Computed values

crystal, symmetry, system, theory, result
perovskite KMgH3, -, "temperature: 300, carriers: holes, doping: 19", r2SCAN, mobility of holes at 300 K by AMSET along the second-best axis 291 cm²/(V s); share of polar phonons in the pure crystal's scattering of holes at 300 K 98 %; rate at which polar phonons scatter holes in the pure crystal at 300 K 7.8 per ps; mobility with 10¹⁹ holes per cm³ at 300 K by AMSET 69 cm²/(V s); conductivity with 10¹⁹ holes per cm³ at 300 K by AMSET 110 S/cm; peak figure of merit with holes at 300 K for an assumed lattice 0.58
Na5Li2P5O16, "Cc, No. 9", -, r²SCAN+rVV10, net moment 0.00 μB per atom
sodium cerium phosphide Na2CeP2, "P-3m1, No. 164", "temperature: 600, doping: 21", a relaxation time of 10 fs in r²SCAN with spin-orbit coupling, peak power factor with electrons at 600 K for 10 fs 5.0 μW/(cm K²); peak power factor with holes at 600 K for 10 fs 67.0 μW/(cm K²)
calcium magnesium gallium boride CaMgGa6B2, "P3m1, No. 156", -, r2SCAN, net moment 0.00 μB per atom
tungsten palladium phosphide WPdP8, "P-31c, No. 163", -, r2SCAN, energy of formation -0.26 eV per atom
thallium scandium selenide TlScSe2, "R-3m, No. 166", "temperature: 600, carriers: electrons, doping: 19", r²SCAN's bands with HSE06's correction to the gap (with spin-orbit coupling), calculated band gap with spin-orbit coupling 0.93 eV
lithium lead oxide Li2PbO3, "C2/c, No. 15", -, r2SCAN, static permittivity 27.6
GaAl(BO3)2, "R-3, No. 148", -, HSE06, calculated least direct gap 7.06 eV